{"compound": "PtSiTi", "space_group": "Pnma", "system": "titanium-site zirconium, 1 in 8", "method": "GAM", "substitution energy [eV]": -0.40}
{"compound": "Ge5SSe5Sn", "space_group": "Pm", "system": "selenium-site tellurium (site 5 of 5), 1 in 10", "method": "r²SCAN", "substitution energy [eV]": 0.34}
{"compound": "GeNi2", "space_group": "P6_3/mmc", "system": "germanium-site lead, 1 in 12", "method": "HSE", "remark": "doubtful: it includes the strain energy of another functional's geometry", "substitution energy [eV]": 1.84}
{"compound": "Pd2Si", "space_group": "P31m", "system": "palladium-site lithium (4-fold site), 1 in 18", "method": "PET-OMat-S (machine-learned potential)", "substitution energy [eV]": 0.48}
{"compound": "Ga2MgSe2Te2", "space_group": "C2", "system": "magnesium-site indium, 1 in 5", "method": "HSE", "remark": "doubtful: it includes the strain energy of another functional's geometry", "substitution energy [eV]": 2.22}
{"compound": "Pd7Ta", "space_group": "C2/m", "system": "palladium-site silver (next to 8 Pd and 4 Ta), 1 in 28", "method": "GGA-PBEsol", "remark": "doubtful", "substitution energy [eV]": 1.08}
{"compound": "IrNbZn", "space_group": "P-62m", "system": "zinc-site magnesium, 1 in 9", "method": "r²SCAN+SOC", "remark": "doubtful: it includes the strain energy of another functional's geometry", "substitution energy [eV]": 0.47}
{"compound": "Hf3Rh2Zr", "space_group": "P4mm", "system": "zirconium-site tungsten, 1 in 4", "method": "optB88-vdW", "remark": "doubtful: it includes the strain energy of another functional's geometry", "substitution energy [eV]": 1.10}